BiRhZr (F-43m, #216) by r2SCAN (remark: signs depend on the cell's orientation) => electrons' part of the Pockels coefficient (r41) 2.75 pm/V